* a free-standing (100) film of 7 cation layers cut from polar orthorhombic (Pca21) ZrO2, polar axis c, bare: one-shot HSE06 on r2SCAN+rVV10 orbitals and geometries (remark: not checked against measurements) surface energy σ (mean of both faces) 1.38 J/m2, energy difference E − Em (m: bulk monoclinic P21/c phase) 378.1 meV per cation, ΔE_bulk of the parent phase relative to the m-phase (P21/c) 62.4 meV per cation
* unsupported (101) nanosheet comprising 8 cationic layers of orthorhombic Pca21-Hf₀.₅Zr₀.₅O₂, polar direction c, Hf/Zr/Hf/Zr plane sequence, each surface loses 1 O per 37 Å² cell and gains 2 F per O lost: one-shot HSE06 on r2SCAN+rVV10 orbitals and geometries (remark: not checked against measurements; it may have no barrier to the lower form; only metastable; the k-mesh can miss a band edge) E_vac − E_CBM(bulk) at the positive polar face 2.53 eV, E_vac − E_CBM(bulk) at the negative polar face 4.39 eV
* low-density amorphous InGaZnO₄ (4.75 g/cm³), Zn atom (bonded to 3 O; 3.68 Å from the defect) at interstitial H (charge +1; as a hydroxyl; nearest metals Zn at 2.5 Å, Ga at 2.6 Å, Zn at 2.6 Å, In at 2.6 Å and In at 2.8 Å): HSE06 on r2SCAN geometries (remark: such values missed their lab check; a learned potential made the glass) zinc-67 quadrupolar coupling C_Q 52.1 MHz
* Sn-doped 3C-SiC (F-43m) with 3.12% of the C sites substituted (1.5×10²¹ cm⁻³), periodically repeated neutral dopants, lattice constants fixed at the undoped r2SCAN values, no SOC: LAK on r2SCAN geometries (remark: not checked against measurements; the valence band edge is ill-defined) calculated mean energy of the Sn p level in the gap (above the valence band edge) 0.79 eV, calculated bottom of the Sn p level in the gap (above the valence band edge) 0.43 eV, calculated top of the Sn p level in the gap (above the valence band edge) 1.07 eV, occupancy of the Sn p level in the band gap 100 %, share on Sn of the Sn p level in the gap 34 %
* 8-formula-unit perovskite CaTiO₃ cell containing 2 Nb in place of Ti and 1 vacant Ca site, most favorable arrangement found, cell and ions relaxed, space group P1, pseudo-cubic axes with a ≤ b ≤ c, monodomain fixed-strain response at 0 K: r2SCAN+rVV10 with PBEsol's Born charges and ε∞ (remark: this method missed its lab check; the cell is polar, so this may be a frozen ferroelectric's response; r2SCAN+rVV10 overestimates undoped CaTiO3's permittivity) dielectric constant along a between fields of ±1 MV/cm 117, induced polarization P_ind (1 MV/cm, E ∥ a, stiffer sense) 10.01 μC cm⁻², a-axis stored energy density U at 1 MV/cm for the stiffer polarity 4.81 J/cm³, induced polarization P_ind (1 MV/cm, E ∥ a, softer sense) 10.51 μC cm⁻², stored energy density at 1 MV/cm along a (softer field polarity) 4.94 J/cm³
* H/TiN(111) (Ti-terminated, clean), single adatom: RPBE (remark: not checked against measurements; the slab's magnetism may be an artefact) atomic adsorption energy with respect to the isolated atom (negative means binding) -3.447 eV
* gaseous Ga(CH2tBu)Cl2, name: dichloro(neopentyl)gallium: binary-encounter-Bethe (BEB) theory on Hartree-Fock orbitals with an ωB97M-V threshold (remark: not checked against measurements) peak electron-impact TICS 21.3 Å², position of the maximum in the electron ionisation cross-section 75 eV
* gaseous Ga(allyl)2, name: bis(allyl)gallium: ωB97X-D3(BJ) zero-point vibrational energy 3.801 eV